Calculated properties

## AgNiIn3 in P3m1
HSE06 hybrid DFT results
electronic density of states near the Fermi level (within about 0.2 eV): 0.201 states/eV per atom

## BF₂ in P2₁/c, monoclinic, at 4 GPa
rVV10 results
computed E_g^dir: 4.786 eV

## Cu₂ZnSiS₃Se in Cm, monoclinic
r2SCAN meta-GGA results
ε_s: 9.5

## Ni₃Ge in P6₃/mmc, hexagonal, +2.4% strain along the [11̄00] axis, no transverse cell relaxation
r2SCAN meta-GGA results
mean nearest-neighbour distance: 2.495 Å
distance from nickel to the closest atom in its first coordination shell: 2.493 Å
maximum first-shell bond length around nickel: 2.565 Å